DFT results

BaZrAs2 in P63/mmc, -0.5% biaxial strain in the (10-10) plane; PET-MAD-S 1.6 (machine-learned potential); energy relative to the unstrained cell 0.518 meV/atom; mean in-plane stress, positive in tension -0.651 GPa
ScGa2AlN4 in Pm, +6.75% shear strain between [100] and [010]; DFT-r2SCAN; energy relative to the unstrained cell 13.76 meV/atom; shear stress 5.452 GPa
Ta6W in C2/m, +4.5% biaxial strain in the (010) plane, other dimensions held; EAM (force field); energy relative to the unstrained cell 93.52 meV/atom; mean in-plane stress, positive in tension 17.25 GPa
Y2C3N6 in C2/m, #12, -1.2% equibiaxial strain in (001); PET-OMat-S (machine-learned potential); energy relative to the unstrained cell 1.809 meV/atom; mean in-plane stress, positive in tension -1.933 GPa